Calculated properties

Task: estimate the r2SCAN meta-GGA result for the (100) face of orthorhombic Pb<sub>2</sub>PtO<sub>6</sub> in Pnnm, no. 58.
Answer: surface energy 0.8 J/m²

Q: What does r2SCAN meta-GGA give for the (10-11) face of trigonal CaAg<sub>2</sub>Te<sub>2</sub> in P-3m1, no. 164?
A: The surface energy is 0.2 J/m².

Task: estimate the r2SCAN meta-GGA result for the (111) surface of CuCd2InS4 in I-42m (remark: may be polar).
Answer: surface energy 0.7 J/m²

Task: estimate the r2SCAN meta-GGA result for the (211) face of cubic TiCu<sub>5</sub> in F-43m, no. 216.
Answer: surface energy 1.8 J/m²

Q: What does r2SCAN meta-GGA give for the (11-2) surface of NaFe2Mo2O8(OH)·H2O in Cm?
A: The surface energy is 0.5 J/m².

Task: estimate the r²SCAN+rVV10 result for the (012) surface of Li2Pd3Au7 in Fmmm.
Answer: surface energy 1.4 J/m²

Q: What does r2SCAN meta-GGA give for the (111) face of Cr3Si-type Mo<sub>3</sub>Os?
A: The surface energy is 3.2 J/m².

Q: What does r2SCAN meta-GGA give for the (211) face of tetragonal NaLi<sub>2</sub>Ag<sub>2</sub> in P4/mmm, no. 123?
A: The surface energy is 0.5 J/m².